- Cu2CoSiS4 [I-42m]: r2SCAN meta-GGA mean atomic spin moment of cobalt including its induced spin density 2.93 μB
- Ta5Mo3 [C2/m]: r2SCAN meta-GGA Fermi-level DOS including spin-orbit effects 0.76 per eV per atom
- MgMnPt6 [P4/mmm]: r2SCAN meta-GGA elastic shear modulus 89.8 GPa, Young's modulus E 236 GPa, Poisson ratio 0.32, density 17.2 g/cc, B 216 GPa, universal elastic anisotropy (A_U) 0.39
- SmTl3 [Pm-3m]: r2SCAN meta-GGA bulk modulus B_0 55 GPa
- La6Co2Ge [Immm]: r2SCAN meta-GGA enthalpy of formation -0.22 eV atom⁻¹
- Ca2P2S6 [P21/c]: r2SCAN shifted to the HSE06 gap n_∞ 2.27, electronic part of the relative permittivity (ε_el) 5.17, real refractive index (589 nm) 2.36, long-wavelength birefringence 0.064, double refraction for 589 nm light 0.070, reciprocal dispersive power 20
- La4PTeS2 [P2/m]: r2SCAN+rVV10 calculated band gap in the presence of spin-orbit coupling 0.00 eV
- Sr2Pd9Al16 [Immm]: r2SCAN meta-GGA unscreened free-carrier plasma energy ħω_p 4.37 eV, lowest bare plasma energy over all polarisations 2.46 eV, lowest plasmon frequency 15.59 eV, plasmonic figure of merit −ε′/ε″ at 633 nm 0.70, α_s (opaque sample) 35 %, luminous transmittance of a 10 nm thick film 35 %
- La3Ag [P4/mmm]: r2SCAN meta-GGA spectral width of the indefinite-permittivity range 0.00 eV, average imaginary part of the interband relative permittivity (800–2500 nm) 46
- EuSnSbO6 [P312]: r2SCAN meta-GGA calculated minimum vertical gap between the valence and conduction bands 0.64 eV, calculated band gap in the presence of spin-orbit coupling 0.55 eV
- GdCoRu [Imma]: r2SCAN meta-GGA m(Gd) 7.29 μB, m(Co) -1.83 μB, m(Ru) -0.92 μB
- Tl2CoMnCl6 [P-1]: r2SCAN+U enthalpy of formation -1.29 eV atom⁻¹